Simulation summary

Formula	Symmetry	Method	Largest atomic moment [μB]	Magnetisation [T]	Size of the spin polarisation at Fermi level [%]	Lead of parallel spins over the best other order [meV per magnetic atom]
Cs₆HgBiF₂	Fm-3m	r2SCAN	0.33	0.03	70	15